| crystal | symmetry | functional | remark | energy of mixing from CdZn5O6 and CdZn5S6 in the P3m1 structure [meV/atom] |
|---|---|---|---|---|
| CdZn5S3O3 | P3m1 | AM05 | doubtful: it includes the strain energy of another functional's geometry | 90.73 |